When the reaction Ti(N(CH3)2)4* → Ti(CH3NCH2)(N(CH3)2)3* + H* on Al-terminated γ-TiAl(110) is calculated with harmonic transition-state theory on r2SCAN+rVV10//rev-vdW-DF2 (remark: the same calculation in rev-vdW-DF2 missed its lab check on barriers; DFT didn't follow the whole path; the slab's lower magnetic state isn't used), the lg(k_fwd/s⁻¹) at 200 °C is 1.5, the lg(k_fwd/s⁻¹) at 300 °C is 3.6, the lg(k_fwd/s⁻¹) at 400 °C is 5.0, the log10 kb (s⁻¹ per site, unit coverages) at 300 °C is -0.2 and the reactive sticking coefficient at 300 °C (log10) is -4.3.
We ran r2SCAN-D4//ωB97X-D3(BJ) on the gas-phase protolysis Ru(EtCp)(dmpd) + HI → Ru(EtCp)I + Hdmpd (Hdmpd: 2,4-dimethyl-1,3-pentadiene, dmpd: 2,4-dimethylpentadienyl) (remark: the same calculation in ωB97M-V missed its lab check on activation energies; a far lower saddle may exist) and found that its relative enthalpy ΔH of the singlet TS in step 2 of 2 at 298 K (separated reactants as zero) is 5.4 kJ/mol.
When Mo(C6H6)2 on Ru(0001) precovered with 0.25 ML O in hcp sites, (2×2) cell (molecularly adsorbed at 0.99 per nm²) is calculated with r2SCAN+rVV10 (remark: not checked against measurements; at best metastable, as a reacted form is lower in r2SCAN+rVV10), the electronic adsorption energy ΔE_ads, exothermic negative is -1.46 eV.
We ran one-shot HSE06 on r2SCAN+rVV10 orbitals and geometries on a free-standing (010) film of 4 cation layers cut from polar orthorhombic (Pca21) HfO2 (polar axis c, with 2 H2O taken up on each face per 26 Å² cell) (remark: not checked against measurements; sensitive to the arrangement of H; the k-mesh can miss a band edge) and found that its mean IE of the two faces is 8.12 eV, its mean electron affinity of the two faces is 1.71 eV and its calculated bandgap energy (counting any surface states) is 6.41 eV.
We ran PBE0-D3(BJ) on r2SCAN+rVV10 geometries on the reaction Si-CH3 + CH3OH → Si-OCH3 + CH4 of one molecule with one Si-CH3 bond in organosilicate glass (SiCOH) with CH3/Si = 2/3 (Si27C18O45H54 model) (attack at the Si of one SiO3C1 unit, 1.83 Å bond picked for low saddle-point energy, leaving C attached to 3 H and 1 Si at 111°, 111° and 111° to this bond) (remark: the glass is a bond-switching model) and found that its calculated Γ-point band gap of the cell before the molecule is introduced is 7.88 eV, its calculated band gap Eg of the simulation cell (Γ point, pre-reactive complex) is 6.99 eV, its calculated Γ-point band gap of the cell at the transition state is 6.70 eV and its calculated product-state energy gap of the cell at the Gamma point is 7.58 eV.
We ran r2SCAN-D4//ωB97X-D3(BJ) on the gas-phase dissociative ionization e⁻ + Rh(MeCp)(cod) → Rh(cod)⁺ + MeCp + 2 e⁻ (cod: 1,5-cyclooctadiene) (remark: not checked against measurements) and found that its thermochemical onset at 0 K is 9.75 eV.
When an O atom (bonded to 2 In and 2 Zn; 3.11 Å from the defect) at interstitial H (charge -1; as a hydroxyl; nearest metals Zn at 2.4 Å, Zn at 2.4 Å, Zn at 2.6 Å, In at 2.9 Å and In at 3.0 Å) in a-InGaZnO (In:Ga:Zn = 2:1:2) is calculated with HSE06 on r2SCAN geometries (remark: such values missed their lab check; a learned potential made the glass; it may ionize in a larger cell; metals trap two of the electrons, and in HSE06 such forms are almost never as stable as charge +1; includes a lasting rearrangement of the glass; the sign means little, as η is near 1), the ¹⁷O quadrupole coupling C_Q (eQV_zz/h) is 3.31 MHz.
When the reaction O-H* + Mo(NtBu)2(NMe2)2 → O-Mo(NtBu)(NHtBu)(NMe2)2* (Mo(NtBu)2(NMe2)2 = bis(tert-butylimido)bis(dimethylamido)molybdenum) on OH-covered Cu2O(100) (5.6 bridging OH per nm²), a model for native Cu oxide (simulation cell cross-section 1.43 nm²) is calculated with rev-vdW-DF2//r2SCAN+rVV10 (remark: r2SCAN+rVV10 missed its lab check on barriers; a higher saddle may lie on the way; an unconfirmed saddle), the activation barrier from the adsorbed state is 0.79 eV and the ΔETS (vs. separated reactants) is -0.24 eV.
When one impact of a neutral 36 eV Ar atom on (0001) plane of graphite (incident along the normal, aimed at a point 0.1 Å from the highest C atom, on a line that passes 0.10 Å from C at the top and 1.36 Å from C at the top, slab at 0 K) is calculated with r2SCAN molecular dynamics (remark: not checked against measurements; one trajectory, not a mean), the kinetic energy of the scattered Ar is 7.75 eV, the final-to-initial energy ratio of scattered Ar is 21.5 %, the outgoing angle of the reflected argon atom with respect to the surface normal is 2 ° and the total scattering angle of reflected Ar with respect to the incident beam direction is 178 °.
We ran ωB97M-V/SMD//B3LYP-D4 on Ge–H bond breaking by F⁻ attack on Ge(SiH3)(OH)2-H in water (cluster model for SiGe) (3 additional explicit water molecules, 1 M etchant, associative mechanism) (remark: this method missed its lab check; no saddle was found, so a constrained structure stands in for it) and found that its ΔE_elec of the Ge–H bond-breaking transition state TS2 vs. separated reactants is 72.2 kJ/mol.
We ran scalar-relativistic r2SCAN on an isolated pair of neutral Ru and Cd atoms (lowest electronic state found) and found that its HOMO energy at 2.4 Å is -4.21 eV and its HOMO energy at 2.6 Å is -4.30 eV.
We ran LAK on r2SCAN geometries on an In atom (bonded to 6 O; 2.93 Å from the defect) at interstitial H (charge -1; as H on metal; nearest metals In at 1.8 Å, In at 2.5 Å, In at 2.9 Å, In at 3.2 Å and Zn at 3.3 Å) in a-InGaZnO (In:Ga:Zn = 2:1:3) (remark: such values missed their lab check, which had only other elements; a learned potential made the glass; usually not the lowest form at this charge) and found that its C_Q(¹¹⁵In) is -98 MHz.
We ran r2SCAN-D4/SMD//B3LYP-D4 with no outer waters on the reaction [Cu(C2H3N3)(H2O)5]²⁺ + C2H3N3 ⇌ [Cu(C2H3N3)2(H2O)3]²⁺ + 2 H2O in aqueous solution (ligand, in any protonation state: 1,2,4-triazole) (remark: the same calculation in ωB97M-V/SMD missed its lab check; the method's mean absolute error on like measurements is 8.8 log units) and found that its common logarithm of the equilibrium binding constant at 25 °C is 2.5.
We ran PBEsol on perovskite SrTiO3 with 1 Ti replaced by Zr in a supercell of 4 formula units (monodomain (001) film commensurately strained to SrRuO3, P1 phase, a ≤ b in pseudocubic notation, fixed-strain conditions at 0 K) (remark: the same calculation in r2SCAN+rVV10 missed its lab check; functionals give different space groups; for one orientation of the dopants; the cell is polar, so this may be a frozen ferroelectric's response; r2SCAN+rVV10 missed a lab check of how strain shifts anatase's soft mode; omits the quantum motion that keeps real SrTiO3 non-polar) and found that its induced polarization along the film normal at E = 1 MV/cm (softer bias polarity) is 4.06 μC/cm2 and its volumetric energy storage density (ESD) at 1 MV/cm across the film thickness in the softer bias polarity is 2.07 J/cm³.
When the reaction MoCp(CO)* → Mo(CO)* + (Cp)* on Mo(321) is calculated with rev-vdW-DF2 (remark: this method puts whole depositions too far uphill), the ΔEr (each adsorbed species calculated separately) is 0.10 eV.
We ran PBE0-D3(BJ)/SMD//B3LYP-D4 on F⁻ attack on a SiF3-OSi(OSiH3)3 cluster representing SiO2 with Si–O bond rupture in aqueous medium (3 additional explicit water molecules, 1 M etchant, associative mechanism) (remark: this method missed its lab check) and found that its G_rel of the 4th TS (Si–O bond-breaking step, 25 °C, separated reactants as reference) is 1.8 kJ/mol and its relative free energy of the product complex (PC) at 25 °C, with the sum of the isolated reactants set to zero is -26.2 kJ/mol.